Computed values

r2SCAN+rVV10 gives rearranged clean β-Si<sub>3</sub>N<sub>4</sub>(0001) + 4.7 adsorbed HF per nm² (1.50 nm^2 surface supercell) (remark: a rebuilt layer, which a real surface needn't reach) a number of broken back bonds in the cell of 9. r2SCAN+rVV10 gives F/Ir(100) with 20.4 F atoms nm⁻² adsorbed on the originally clean surface (1.18 nm^2 surface supercell) (remark: a rebuilt layer, which a real surface needn't reach) a number of broken back bonds in the cell of 16.